First-principles data

calcium metaniobate (Pbcn) by DD-r2SCANH with spin-orbit coupling -> computed band gap 6.4 eV
calcium metagermanate perovskite (Pnma) by HSE06 hybrid DFT -> computed band gap 3.9 eV